{"formula": "Zn at a (11-22)[1-100] STGB in hcp Ru", "case": "taking the place of ruthenium atoms, 1.06 solute atoms per square nanometre", "xc": "DFT-r2SCAN", "closest Zn-Ru approach [Å]": 2.63, "Bader charge qB of the Zn impurity [e]": 0.32, "dilation normal to the GB plane relative to the clean GB [Å]": 0.00}
{"formula": "Si₂Ge≡Si• centre near the HfO₂/SiO₂/Si₀.₇₅Ge₀.₂₅(001) interface, Si₀.₇₅Ge₀.₂₅ pseudomorphically strained to Si", "case": "0.5 Å from interface 1 into the Si₀.₇₅Ge₀.₂₅, whose upper (001) face abuts SiO₂", "xc": "DFT-r2SCAN", "remark": "one site in one model; the same calculation in HSE06 failed its lab check on Si and SiC", "effective correlation energy U (negative for negative-U behavior), charge state 0 [eV]": 0.61}
{"formula": "the reaction Mo((CH3)3CN)2(N(CH3)2)2(g) + 3/2 CH3OH(g) → Mo(s) + 4 HCN(g) + 3/2 CO(g) + 8 CH4(g)", "xc": "rev-vdW-DF2", "remark": "this method missed its lab check, putting depositions too far uphill", "ΔE_rxn (electronic) [eV]": 4.69, "reaction free energy at 200 °C with each gas at 1 bar [eV]": -3.94, "reaction free energy at 300 °C with each gas at 1 bar [eV]": -5.53, "reaction free energy at 400 °C with each gas at 1 bar [eV]": -7.10}
{"formula": "substitutional N at the O site in amorphous InGaZnO₄ quenched at 270 K/ps", "case": "O site with initial bond lengths O–Zn = 2.00 and 2.00 Å, O–In = 2.09 Å, O–Ga = 2.26 Å", "xc": "DFT-r2SCAN", "remark": "a learned potential made the glass; not checked against measurements, and a related check on crystals missed; a single hole may be bound too weakly; one site in one model; includes a lasting rearrangement of the glass", "U_eff [eV]": 0.20}
{"formula": "α-cristobalite SiO2(101) with 4.9 single silanols per nm²", "case": "reaction O-AlMe2* + O → O-AlMe(CH2)* + OH (hydrogen abstraction by a radical; following O-H* + AlMe3 → O-AlMe2* + CH4; the grafted Al is bonded to one O and one OH of the surface), 1.63 nm² cell", "xc": "r2SCAN+rVV10", "ZPE contribution to the surface reaction barrier Ea, referenced to the adsorbed reactant [eV]": -0.05, "ΔZPE of the transition state relative to the separated reactants [eV]": -0.03, "zero-point energy correction to the adsorption energy before reaction [eV]": 0.02, "ΔE_ZPE of the overall reaction, from separated reactants to separated products [eV]": -0.13}
{"formula": "hydroxylated cubic bixbyite In₂O₃(111) with 3.4 bridging OH groups per nm²", "case": "reaction O-H* + In(acac)3 → O-In(acac)2* + Hacac (first ligand exchange), A = 1.78 nm² per surface cell", "xc": "HSE06-D3(BJ)//r2SCAN+rVV10", "remark": "r2SCAN+rVV10 missed its lab check on barriers; crowded by its periodic images", "Ea (relative to the adsorbed state) [eV]": 0.55, "transition-state energy relative to the separated reactants [eV]": -1.52, "energy barrier of the reverse surface reaction, from adsorbed products [eV]": 0.27}
{"formula": "H-loss channel forming MoF₄⁻ in DEA to gaseous MoHF₄", "xc": "ωB97M-V//ωB97X-D3(BJ)", "remark": "not checked against measurements", "thermodynamic threshold (T = 0 K) [eV]": -0.71}
{"formula": "gas-phase dissociative ionization e⁻ + SnMe2(OMe)2 → SnMe2(OMe)⁺ + OCH3 + 2 e⁻", "xc": "ωB97M-V//ωB97X-D3(BJ)", "remark": "not checked against measurements", "thermodynamic threshold (T = 0 K) [eV]": 9.95}
{"formula": "amorphous In-Ga-O with In:Ga = 1:1", "case": "O atom (bonded to 3 In and 1 Ga at 1.87 to 2.61 Å), undefected host, quenched structure no. 3", "xc": "DFT-r2SCAN", "remark": "such values missed their lab check; a learned potential made the glass", "nuclear quadrupole coupling constant C_Q of ¹⁷O [MHz]": 3.53, "quadrupolar asymmetry parameter ηQ": 0.49}
{"formula": "gaseous ZnCl2 in the saturated vapor over solid ZnCl2", "case": "framework structure, space group P21/c, 12 formula units per primitive cell", "xc": "r2SCAN-D4//rev-vdW-DF2", "remark": "the same calculation in rev-vdW-DF2 missed its lab check on differences between like compounds; melting and decomposition are ignored", "molar fraction at a saturation vapour pressure of 1 Torr": 0.98}
{"formula": "H₂S adsorption on fluorinated bixbyite Y₂O₃(111), bridging F coverage 3.1 nm⁻²", "case": "molecular adsorbate, areal density 0.52 nm⁻²", "xc": "ωB97M-V//r2SCAN+rVV10", "remark": "not checked against measurements; at best metastable, as a reacted form is lower in r2SCAN+rVV10", "E_ads (negative for stable adsorption) [eV]": -0.65}
{"formula": "gold cluster containing 6 atoms, supported on silver(111)", "case": "prior to any reaction with the substrate", "xc": "RPBE", "remark": "the same calculation in r2SCAN+rVV10 missed its lab check; a larger cell may hold a lower, longer shape", "energy of the heaped or upright form less the flat-lying form [eV]": 0.23}